PBEsol gives B$_{2}$Co$_{2}$La (space group I4/mmm, no. 139) a ρ × λ parallel to the c axis of 10.71 10⁻¹⁶ Ω m². PBEsol gives NaSbZn (space group P4/nmm, no. 129) (+2% biaxial strain in the (001) plane, other dimensions held) a ρ × λ parallel to the c axis of 349.6 10⁻¹⁶ Ω m² and a mean biaxial stress (tension positive) of 1.561 GPa. PBE predicts that α-CW has a ρ × λ parallel to the c axis of 28.42 10⁻¹⁶ Ω m². PBEsol predicts that Be (space group P6$_{3}$/mmc, no. 194) has a ρ × λ parallel to the c axis of 25.23 10⁻¹⁶ Ω m². r²SCAN predicts that CN$_{2}$Ti$_{2}$V (space group I4mm, no. 107) has a ρ × λ parallel to the c axis of 17.48 10⁻¹⁶ Ω m². PBEsol gives ordered W$_{0.6}$Mo$_{0.4}$ (space group I4/mmm, no. 139) a ρ × λ parallel to the c axis of 7.538 10⁻¹⁶ Ω m². r²SCAN+D3(BJ)-ATM gives Nb3CN (space group R3m) a ρ × λ parallel to the c axis of 9.266 10⁻¹⁶ Ω m². PBEsol gives hexagonal close-packed Lu (at 2 GPa) a ρ × λ parallel to the c axis of 5.671 10⁻¹⁶ Ω m². r²SCAN predicts that HfN$_{3}$NbV (space group I4mm, no. 107) has a ρ × λ parallel to the c axis of 388.0 10⁻¹⁶ Ω m². PBEsol gives Al3N2As (space group P3m1) a ρ × λ parallel to the c axis of 23.24 10⁻¹⁶ Ω m². AM05 predicts that δ-TiH2 (space group Fm-3m) (+2% biaxial strain in the (001) plane) has a ρ × λ parallel to the c axis of 14.15 10⁻¹⁶ Ω m². PBEsol gives GeMoSi$_{3}$W (space group P4mm, no. 99) a ρ × λ parallel to the c axis of 39.64 10⁻¹⁶ Ω m². r²SCAN gives zeta′-Au$_{5}$Sn a ρ × λ parallel to the c axis of 15.74 10⁻¹⁶ Ω m². r²SCAN predicts that AgCu$_{2}$In (space group P$\bar{6}$m2, no. 187) has a ρ × λ parallel to the c axis of 10.89 10⁻¹⁶ Ω m². PBEsol gives Hf2ZrC2N (space group P-3m1) (on the lattice of Hf2TaC2N) a ρ × λ parallel to the c axis of 22.17 10⁻¹⁶ Ω m². PBEsol gives N$_{2}$TiW (space group P$\bar{6}$m2, no. 187) a ρ × λ parallel to the c axis of 73.35 10⁻¹⁶ Ω m².